DFT results

Formula	Case	Method	Remark	Result
isolated Mn⁰–Ge⁰ atom pair	spin-polarized (unrestricted), lowest state found	scalar-relativistic r2SCAN	-	net unpaired electron count at an internuclear distance of 1.2 Å 3; net unpaired electron count at an internuclear distance of 1.3 Å 3; net unpaired electron count at an internuclear distance of 1.4 Å 5
isolated Rh atom adsorbed on the clean α-Al2O3(0001) surface	-	rev-vdW-DF2	the same calculation in r2SCAN+rVV10 missed its lab check on barriers	lowest hopping diffusion barrier 0.425 eV